First-principles data

compound & case & functional & remark & electronic adsorption energy ΔE$_{ads}$, exothermic negative [eV] \\
\hline
NH on amorphous SiO$_2$ with 4.1 OH/nm² & not dissociated, surface concentration 0.69E14 cm-2 & RPBE-D3//r²SCAN+rVV10 & the same calculation in r2SCAN+rVV10 missed its lab check; one small patch, and a learned potential made the glass; the surface is metastable, as it has a lower form; at best metastable, as a reacted form is lower in r2SCAN+rVV10 & -0.33 \\